{"formula": "TiAu2Zn2", "sg": "Cmcm", "case": "(001) surface, 8.6 Å film", "xc": "HSEsol", "theoretical bandgap [eV]": 0.0}